## Sn atom dissolved interstitially in amorphous Ni55W45, initially placed in the largest voids and relaxed, averaged over sites
r²SCAN results
remark: not checked against measurements; a learned potential made the glass; other atoms move most in some hops
solution energy at the easiest hop's saddle (against bulk Sn): 2.63 eV

## an extra Pt atom in amorphous Pd80Si20, relaxed from the largest voids, mean over sites
PBEsol on r2SCAN geometries results
remark: not checked against measurements; a learned potential made the glass; some hops end in hardly any well
solution energy at the easiest hop's saddle (against bulk Pt): 1.35 eV

## Hf atom dissolved interstitially in amorphous Cu50Ta50, initially placed in the largest voids and relaxed, averaged over sites
PBEsol on r2SCAN geometries results
remark: not checked against measurements; a learned potential made the glass; some hops end in hardly any well
solution energy at the easiest hop's saddle (against bulk Hf): 1.77 eV